- disordered RuO2 layer on Ru(0001), with 3.8 OH per nm² (a model of ruthenium's native oxide), reaction C4H9S* + H2O → BuSH + OH* at a full inhibitor layer of butanethiol (bound by BuSH + OH* → C4H9S* + H2O; 3.8 per nm²), 1.57 nm² cell, gas at 10 Pa: transition-state theory on optB88-vdW//r2SCAN+rVV10 (remark: r2SCAN+rVV10 missed its lab check on layers' densities and losses; its electronic state is in doubt; one patch of a glass that a learned potential made) Arrhenius activation energy of desorption of the gaseous product (250 °C) 0.66 eV, log10 of the rate constant of desorption of the gaseous product in s⁻¹ (250 °C) 12.4